First-principles data

At the r2SCAN level, Cu9Ta8O24(110) surface (C2/m) shows a surface energy of 0.7 J/m2.
According to r2SCAN, FeRuP(10-10) surface (P-62m) has a surface energy of 2.0 J/m2.
According to r2SCAN+rVV10, Cd5Te4Se(11-20) surface (P3m1) has a surface energy of 0.3 J/m2.
According to r2SCAN+D4, the (11-22) surface of GaTeBr (P3m1) has a surface energy of 0.3 J/m2.